First-principles data

2-atom Al cluster on β-Si₃N₄(101̄0) with 4.5 NH₂ and 4.5 NH per nm², best structure from the search, no reaction with the substrate
functional: r2SCAN+rVV10
remark: this method missed its lab check; may include a change of the surface itself
energy gain per atom on clustering of isolated adatoms (positive if clustering is favourable): 0.54 eV
detachment energy of one atom to an isolated adatom: 1.07 eV

Ag_3 supported on the 0.5 ML (2×1) phase of O chemisorbed in the threefold hollows of Mo(110), best structure from the search, no reaction with the substrate
functional: r2SCAN+rVV10
remark: this method missed its lab check
energy gain per atom on clustering of isolated adatoms (positive if clustering is favourable): 0.19 eV
excess energy per atom relative to the bulk metal: 0.59 eV
average binding energy per atom of the supported cluster, free-atom reference (positive = bound): 2.58 eV

In4 cluster on Pt(111), best structure from the search, no reaction with the substrate
functional: r2SCAN+rVV10
remark: this method missed its lab check; the program warned about an electronic state
energy gain per atom on clustering of isolated adatoms (positive if clustering is favourable): -0.10 eV
detachment energy of one atom to an isolated adatom: -0.18 eV
average binding energy per atom of the supported cluster, free-atom reference (positive = bound): 4.07 eV
ΔE of fission into supported clusters of size 2 and 2: -0.20 eV

Al_2 on clean rutile TiO₂(110), best structure from the search, no reaction with the substrate
functional: HSE06+D3(BJ)//r2SCAN+rVV10
remark: the same calculation in r2SCAN+rVV10 missed its lab check; an atom lies within the surface; the lowest form lies wholly beneath the top layer; the intact adatom is only metastable; the program warned about an electronic state; depends on the slab's thickness
energy gain per atom on clustering of isolated adatoms (positive if clustering is favourable): 0.41 eV
detachment energy of one atom to an isolated adatom: 0.83 eV

a 4-atom Ti cluster on bare CoSi2(111), ending in a Si-Co-Si trilayer, lowest form found, unreacted with the surface
functional: r2SCAN+rVV10
remark: this method missed its lab check; the flat form isn't level
energy gain per atom on clustering of isolated adatoms (positive if clustering is favourable): -1.04 eV
excess energy per atom relative to the bulk metal: -0.56 eV
average binding energy per atom of the supported cluster, free-atom reference (positive = bound): 5.44 eV
ΔE of fission into supported clusters of size 2 and 2: 0.02 eV

a 4-atom Pt cluster on bare RuAl(110), lowest form found, unreacted with the surface
functional: GGA-PBEsol
remark: the same calculation in r2SCAN+rVV10 missed its lab check; a larger cell may hold a lower, longer shape
energy gain per atom on clustering of isolated adatoms (positive if clustering is favourable): 0.21 eV
detachment energy of one atom to an isolated adatom: 0.12 eV
excess energy per atom relative to the bulk metal: 0.13 eV
ΔE of fission into supported clusters of size 2 and 2: 0.65 eV

a 2-atom Zn cluster on monolayer WS2, lowest form found, unreacted with the surface
functional: r2SCAN+rVV10
remark: this method missed its lab check
energy gain per atom on clustering of isolated adatoms (positive if clustering is favourable): 0.10 eV
detachment energy of one atom to an isolated adatom: 0.20 eV
excess energy per atom relative to the bulk metal: 1.42 eV
average binding energy per atom of the supported cluster, free-atom reference (positive = bound): 0.27 eV

In_n cluster (n = 6) adsorbed on a 1T-phase PtSe₂ monolayer, best structure from the search, no reaction with the substrate
functional: rev-vdW-DF2
remark: the same calculation in r2SCAN+rVV10 missed its lab check
energy gain per atom on clustering of isolated adatoms (positive if clustering is favourable): 0.11 eV
detachment energy of one atom to an isolated adatom: 0.18 eV
average binding energy per atom of the supported cluster, free-atom reference (positive = bound): 1.93 eV
ΔE of fission into supported clusters of size 4 and 2: 0.40 eV
ΔE of fission into supported clusters of size 3 and 3: 0.47 eV